Calculated properties

r2SCAN+rVV10 predicts that Cs4GeBr3Cl3 (R3c, #161) has a volume per atom of 39.0 A^3/atom.
full matrix elements in PBEsol, on HSE06's bands gives LiSmS2 (R-3m, #166) (carriers: both) an electron mobility μ_e (full matrix elements) of 78 cm² V⁻¹ s⁻¹ and a hole mobility calculated with full matrix elements of 20 cm² V⁻¹ s⁻¹.